| Crystal | Symmetry | Functional | Remark | MgCd2ZnTe4–MgCd2ZnS4 mixing energy (I-4 endmembers as reference) [meV/atom] |
|---|---|---|---|---|
| MgCd2ZnTe3S | #1 | LDA | doubtful: it includes the strain energy of another functional's geometry | 20.45 |